Relaxed structures from a DFT study of interstitial F at the coherent twin boundary on (111) in Pt (Fm-3m)

They can include metastable forms and reference structures, such as a clean host or a free molecule. Learned potentials proposed many of the starting structures, and made any amorphous part.

A guest at one site (FPt192), relaxed in r2SCAN:
193
Lattice="8.3613 -4.8274 0 0 9.6548 0 0 0 36.4897" pbc="T T T"
F 2.789 0 1.637
Pt 5.72 -3.292 2.255
Pt 7.106 -0.892 2.255
Pt 8.219 1.535 2.255
Pt 0.102 1.551 2.275
Pt 5.476 1.551 2.275
Pt 6.833 3.935 2.255
Pt 1.403 4.184 2.255
Pt 4.175 4.184 2.255
Pt 2.789 6.552 2.275
Pt 4.492 -0.984 2.399
Pt 2.789 1.967 2.399
Pt 1.085 8.671 2.399
Pt 5.691 -1.675 4.626
Pt 2.789 -1.585 4.556
Pt 6.922 0.748 4.557
Pt 1.416 0.793 4.556
Pt 4.162 0.793 4.556
Pt 0.075 3.205 4.557
Pt 5.503 3.205 4.557
Pt 8.248 3.152 4.626
Pt 2.789 3.351 4.626
Pt 7.017 5.575 4.557
Pt 1.37 5.702 4.557
Pt 4.208 5.702 4.557
Pt 4.189 -2.405 6.842
Pt 7 -2.431 6.846
Pt 2.789 0 6.827
Pt 5.572 -0.011 6.842
Pt 1.407 2.415 6.842
Pt 4.171 2.415 6.842
Pt 6.939 2.396 6.846
Pt 0.002 4.827 6.824
Pt 5.576 4.827 6.824
Pt 2.789 4.862 6.846
Pt 1.388 7.25 6.842
Pt 0.006 9.644 6.842
Pt 5.575 -3.22 9.132
Pt 1.395 -0.805 9.129
Pt 4.182 -0.805 9.129
Pt 6.97 -0.803 9.132
Pt 0.005 1.607 9.133
Pt 2.789 1.609 9.129
Pt 5.573 1.607 9.133
Pt 1.394 4.022 9.132
Pt 4.184 4.022 9.132
Pt 6.969 4.024 9.132
Pt 0.003 6.435 9.132
Pt 2.789 6.44 9.133
Pt 4.183 -2.413 11.424
Pt 6.972 -2.415 11.423
Pt 0.002 -0.001 11.424
Pt 2.789 0 11.421
Pt 5.576 -0.001 11.424
Pt 1.397 2.414 11.424
Pt 4.181 2.414 11.424
Pt 6.968 2.413 11.423
Pt 0.002 4.827 11.424
Pt 2.789 4.83 11.423
Pt 5.576 4.827 11.424
Pt 1.394 7.242 11.424
Pt 6.969 -4.023 13.686
Pt 2.789 -1.609 13.684
Pt 5.577 -1.61 13.686
Pt 1.395 0.805 13.684
Pt 4.183 0.805 13.684
Pt 6.97 0.804 13.686
Pt 0.002 3.219 13.686
Pt 2.789 3.22 13.686
Pt 5.576 3.219 13.686
Pt 1.395 5.632 13.686
Pt 4.183 5.632 13.686
Pt 0 8.045 13.686
Pt 1.395 -0.805 15.949
Pt 4.183 -0.805 15.949
Pt 2.789 1.609 15.949
Pt 5.576 -3.218 15.951
Pt 6.97 -0.805 15.951
Pt 0.002 1.609 15.95
Pt 5.576 1.609 15.95
Pt 1.395 4.023 15.951
Pt 4.182 4.023 15.951
Pt 6.969 4.023 15.951
Pt 0.001 6.436 15.951
Pt 2.789 6.437 15.95
Pt 4.183 -2.414 18.217
Pt 6.97 -2.414 18.218
Pt 0.002 0 18.217
Pt 2.789 0 18.215
Pt 5.576 0 18.217
Pt 1.396 2.414 18.217
Pt 4.182 2.414 18.217
Pt 6.969 2.413 18.218
Pt 0.002 4.827 18.218
Pt 2.789 4.828 18.218
Pt 5.576 4.827 18.218
Pt 1.395 7.241 18.217
Pt 6.969 -4.023 20.485
Pt 2.789 -1.61 20.482
Pt 5.576 -1.609 20.484
Pt 1.395 0.805 20.482
Pt 4.183 0.805 20.482
Pt 6.97 0.804 20.485
Pt 0.002 3.218 20.485
Pt 2.789 3.218 20.484
Pt 5.576 3.218 20.485
Pt 1.395 5.632 20.485
Pt 4.183 5.632 20.485
Pt 0.002 8.045 20.484
Pt 1.395 -0.805 22.745
Pt 4.183 -0.805 22.745
Pt 0.002 1.609 22.75
Pt 2.789 1.61 22.745
Pt 5.576 1.609 22.75
Pt 2.789 6.437 22.75
Pt 5.577 -3.219 22.751
Pt 6.971 -0.805 22.751
Pt 1.395 4.024 22.751
Pt 4.183 4.024 22.751
Pt 6.968 4.022 22.751
Pt 0.001 6.436 22.751
Pt 8.36 -4.827 25.009
Pt 4.184 -2.416 25.009
Pt 6.97 -2.414 25.015
Pt 2.789 0 25.002
Pt 5.579 0 25.009
Pt 1.394 2.416 25.009
Pt 4.184 2.416 25.009
Pt 6.969 2.414 25.015
Pt 0.002 4.827 25.017
Pt 2.789 4.828 25.015
Pt 5.576 4.827 25.017
Pt 1.394 7.239 25.009
Pt 6.966 -4.02 27.311
Pt 5.571 -1.606 27.3
Pt 8.359 -1.607 27.311
Pt 1.393 0.806 27.289
Pt 4.185 0.806 27.289
Pt 6.973 0.807 27.311
Pt 2.789 3.212 27.3
Pt 5.58 3.22 27.311
Pt 1.396 5.628 27.311
Pt 4.182 5.628 27.311
Pt 0.007 8.049 27.3
Pt 2.789 8.042 27.289
Pt 8.355 -4.818 29.588
Pt 6.953 -2.404 29.608
Pt 2.789 0 29.555
Pt 5.584 0.009 29.588
Pt 1.383 2.416 29.588
Pt 4.195 2.416 29.588
Pt 6.986 2.423 29.608
Pt 0.002 4.827 29.618
Pt 2.789 4.808 29.608
Pt 5.576 4.827 29.618
Pt 1.399 7.229 29.588
Pt 4.178 7.229 29.588
Pt 4.185 -0.806 31.806
Pt 2.789 1.612 31.806
Pt 1.393 8.849 31.806
Pt 8.328 -3.198 31.856
Pt 6.957 -0.788 31.887
Pt 5.611 1.629 31.856
Pt 1.387 4.004 31.887
Pt 4.19 4.004 31.887
Pt 6.982 4.039 31.887
Pt 0.022 6.439 31.887
Pt 2.789 6.396 31.856
Pt 5.556 6.439 31.887
Pt 1.348 0.832 34.015
Pt 4.23 0.832 34.015
Pt 2.789 7.991 34.015
Pt 6.955 -4.011 34.168
Pt 5.561 -1.6 34.154
Pt 8.346 -1.602 34.168
Pt 6.984 0.816 34.168
Pt 2.789 3.201 34.154
Pt 5.593 3.225 34.168
Pt 1.398 5.613 34.168
Pt 4.18 5.613 34.168
Pt 0.017 8.054 34.154
Pt 2.789 0 36.032
Pt 4.194 -2.385 36.45
Pt 7.008 -2.436 36.448
Pt 5.557 -0.024 36.45
Pt 1.426 2.409 36.45
Pt 4.152 2.409 36.45
Pt 6.931 2.391 36.448
Pt 0.002 4.827 36.432
Pt 5.576 4.827 36.432
Pt 2.789 4.872 36.448
Pt 1.384 7.269 36.45
Pt 0.021 9.631 36.45

A guest at one site (FPt192), relaxed in r2SCAN:
193
Lattice="8.3613 -4.8274 0 0 9.6548 0 0 0 36.4897" pbc="T T T"
F 0.01 0.006 1.634
Pt 5.684 -3.27 2.272
Pt 4.326 -0.886 2.252
Pt 6.985 -0.637 2.252
Pt 5.44 1.541 2.251
Pt 2.697 1.557 2.271
Pt 4.054 3.941 2.251
Pt 1.395 4.19 2.252
Pt 2.94 6.368 2.252
Pt 0.009 6.558 2.272
Pt 1.713 -0.978 2.397
Pt 0.009 1.973 2.397
Pt 6.667 3.85 2.396
Pt 6.998 -4.028 4.553
Pt 2.912 -1.668 4.623
Pt 5.658 -1.615 4.554
Pt 1.383 0.8 4.553
Pt 4.143 0.755 4.554
Pt 6.953 0.881 4.554
Pt 2.724 3.212 4.554
Pt 5.469 3.159 4.623
Pt 0.01 3.358 4.623
Pt 4.239 5.582 4.554
Pt 1.429 5.709 4.554
Pt 0.01 8.076 4.553
Pt 4.222 -2.424 6.843
Pt 6.99 -2.404 6.839
Pt 0.011 0.008 6.825
Pt 2.794 -0.003 6.839
Pt 5.585 0.008 6.821
Pt 1.393 2.423 6.839
Pt 4.161 2.404 6.843
Pt 6.971 2.43 6.839
Pt 2.798 4.835 6.821
Pt 5.589 4.824 6.839
Pt 0.011 4.87 6.843
Pt 1.411 7.258 6.839
Pt 5.589 -3.212 9.13
Pt 1.405 -0.797 9.126
Pt 4.192 -0.795 9.129
Pt 6.977 -0.797 9.129
Pt 0.011 1.617 9.126
Pt 2.795 1.615 9.13
Pt 5.586 1.616 9.129
Pt 1.406 4.03 9.129
Pt 4.191 4.032 9.129
Pt 6.979 4.031 9.126
Pt 0.011 6.449 9.13
Pt 2.797 6.443 9.129
Pt 4.193 -2.407 11.42
Pt 6.979 -2.406 11.421
Pt 0.01 0.007 11.418
Pt 2.797 0.006 11.421
Pt 5.585 0.007 11.421
Pt 1.403 2.422 11.421
Pt 4.189 2.42 11.42
Pt 6.977 2.422 11.421
Pt 0.01 4.837 11.42
Pt 2.797 4.835 11.421
Pt 5.585 4.834 11.421
Pt 1.405 7.249 11.421
Pt 6.977 -4.016 13.681
Pt 2.798 -1.603 13.683
Pt 5.584 -1.602 13.683
Pt 1.404 0.811 13.681
Pt 4.191 0.811 13.683
Pt 6.977 0.811 13.683
Pt 0.01 3.227 13.683
Pt 2.797 3.225 13.683
Pt 5.583 3.224 13.683
Pt 1.404 5.639 13.683
Pt 4.19 5.638 13.683
Pt 0.01 8.052 13.681
Pt 5.584 -3.213 15.947
Pt 1.403 -0.799 15.946
Pt 4.19 -0.799 15.948
Pt 6.977 -0.799 15.948
Pt 0.009 1.615 15.946
Pt 2.796 1.615 15.947
Pt 5.583 1.615 15.948
Pt 1.403 4.029 15.948
Pt 4.189 4.028 15.948
Pt 6.977 4.029 15.946
Pt 0.009 6.443 15.947
Pt 2.796 6.442 15.948
Pt 4.189 -2.409 18.215
Pt 6.976 -2.409 18.214
Pt 0.008 0.005 18.212
Pt 2.795 0.004 18.214
Pt 5.582 0.005 18.215
Pt 1.401 2.418 18.214
Pt 4.188 2.418 18.215
Pt 6.976 2.418 18.214
Pt 0.008 4.833 18.215
Pt 2.795 4.832 18.215
Pt 5.582 4.832 18.214
Pt 1.402 7.246 18.214
Pt 6.975 -4.019 20.479
Pt 2.795 -1.606 20.481
Pt 5.582 -1.606 20.482
Pt 1.401 0.808 20.479
Pt 4.188 0.808 20.482
Pt 6.975 0.808 20.482
Pt 0.007 3.222 20.481
Pt 2.794 3.222 20.482
Pt 5.581 3.221 20.481
Pt 1.401 5.635 20.482
Pt 4.188 5.635 20.482
Pt 0.007 8.049 20.479
Pt 5.581 -3.216 22.747
Pt 1.401 -0.803 22.743
Pt 4.188 -0.803 22.748
Pt 6.974 -0.801 22.748
Pt 0.007 1.612 22.743
Pt 2.794 1.611 22.747
Pt 5.58 1.611 22.748
Pt 1.4 4.026 22.748
Pt 4.186 4.025 22.748
Pt 6.974 4.025 22.743
Pt 0.007 6.439 22.747
Pt 2.795 6.438 22.748
Pt 4.187 -2.412 25.012
Pt 6.972 -2.41 25.006
Pt 0.006 0.002 24.999
Pt 2.796 0.002 25.006
Pt 5.58 0.002 25.014
Pt 1.401 2.417 25.006
Pt 4.187 2.415 25.012
Pt 6.973 2.413 25.006
Pt 0.006 4.829 25.012
Pt 2.793 4.829 25.014
Pt 5.578 4.829 25.006
Pt 1.401 7.24 25.006
Pt 6.971 -4.02 27.287
Pt 2.788 -1.605 27.297
Pt 5.576 -1.606 27.308
Pt 1.402 0.807 27.287
Pt 4.19 0.808 27.308
Pt 6.974 0.801 27.308
Pt 0.006 3.213 27.297
Pt 2.797 3.221 27.308
Pt 5.585 3.222 27.297
Pt 1.399 5.629 27.308
Pt 4.183 5.636 27.308
Pt 0.006 8.044 27.287
Pt 4.17 -2.403 29.606
Pt 6.962 -2.41 29.586
Pt 0.006 0.001 29.552
Pt 2.801 0.011 29.586
Pt 5.58 0.001 29.615
Pt 1.412 2.417 29.586
Pt 4.203 2.425 29.605
Pt 6.978 2.403 29.586
Pt 0.006 4.81 29.606
Pt 2.793 4.829 29.615
Pt 5.572 4.838 29.586
Pt 1.396 7.231 29.586
Pt 1.403 -0.804 31.803
Pt 0.007 1.614 31.803
Pt 6.972 4.023 31.803
Pt 5.546 -3.196 31.853
Pt 4.175 -0.786 31.884
Pt 6.966 -0.822 31.884
Pt 2.829 1.631 31.853
Pt 5.601 1.613 31.884
Pt 1.408 4.006 31.884
Pt 4.199 4.041 31.884
Pt 0.007 6.398 31.853
Pt 2.774 6.441 31.884
Pt 6.928 -3.993 34.012
Pt 1.448 0.835 34.012
Pt 0.007 7.994 34.012
Pt 2.779 -1.598 34.151
Pt 5.564 -1.6 34.165
Pt 4.203 0.819 34.165
Pt 6.978 0.789 34.165
Pt 0.007 3.203 34.151
Pt 2.812 3.228 34.165
Pt 5.597 3.23 34.151
Pt 1.398 5.616 34.165
Pt 4.173 5.646 34.165
Pt 0.008 0.003 36.029
Pt 4.228 -2.432 36.446
Pt 7.007 -2.414 36.447
Pt 2.777 -0.02 36.447
Pt 5.583 0.004 36.429
Pt 1.372 2.414 36.447
Pt 4.15 2.395 36.445
Pt 6.965 2.446 36.447
Pt 2.795 4.832 36.429
Pt 5.601 4.807 36.447
Pt 0.008 4.876 36.446
Pt 1.413 7.274 36.447
